{"compound": "ZnInGaO4", "space_group": "R3m", "system": "Cr on In's site, ordered model, neutral, 3 unpaired electrons, 1e20 defects/cm³", "method": "HSE06 (partly with r²SCAN force constants) + T-matrix and Boltzmann transport", "remark": "the same calculation in r2SCAN missed its lab check; leaves out scattering by the defect's spin or reorientation; the real, disordered material conducts heat much less well", "lattice thermal conductivity at 300 K (along c) [W/(m K)]": 17.1}
{"compound": "3C-silicon carbide", "system": "substitutional Co impurity at the C site (CoC), off-site Co (Co_i-vacancy-like), q = +2, total spin moment 1 μB, carrier scattering not included", "method": "r²SCAN + T-matrix and Boltzmann transport", "remark": "this method missed its lab check on dopants that give free carriers; the defect's scattering is probably a little low; leaves out scattering by the defect's spin or reorientation; may not be converged in the phonon mesh; rough, as a distortion around the defect is nearly unstable", "lattice thermal conductivity at 300 K (1e17 defects/cm³) [W/(m K)]": 501, "lattice thermal conductivity at 300 K (1e18 defects/cm³) [W/(m K)]": 471, "lattice thermal conductivity at 300 K (1e19 defects/cm³) [W/(m K)]": 336, "lattice thermal conductivity at 300 K (1e20 defects/cm³) [W/(m K)]": 136}
{"compound": "α-gallium oxide", "space_group": "R-3c", "system": "F at an interstitial site (F_i), q = -1, defect density 1×10²⁰ cm⁻³, without phonon-carrier scattering, orientational average", "method": "r²SCAN + T-matrix and Boltzmann transport", "remark": "this method missed its lab check on dopants that give free carriers; the defect's scattering is probably a little low", "lattice thermal conductivity at 300 K (free paths limited by boundaries to 20 nm) [W/(m K)]": 5.56, "lattice thermal conductivity at 300 K (free paths limited by boundaries to 100 nm) [W/(m K)]": 8.56, "lattice thermal conductivity at 300 K (free paths limited by boundaries to 1000 nm) [W/(m K)]": 12.7}